Q: What does r2SCAN meta-GGA give for Si diffusion along the Σ5 (001) twist grain boundary in bcc W (remark: this method missed its lab check)?
A: The energy of the segregated solute minus that at its most stable site in bulk W is -1.63 eV.